Task: estimate the LAK on r2SCAN geometries result for an O atom (bonded to 2 Ga; 2.94 Å from the defect) at interstitial H (charge -1; as H on metal; nearest metals In at 1.7 Å, Ga at 3.1 Å, Ga at 3.5 Å, Zn at 3.7 Å and Ga at 3.7 Å) in reduced-density amorphous InGaZnO₄ (ρ = 5.24 g cm⁻³) (remark: such values missed their lab check; a learned potential made the glass; usually not the lowest form at this charge).
Answer: ¹⁷O quadrupolar coupling constant C_Q -5.74 MHz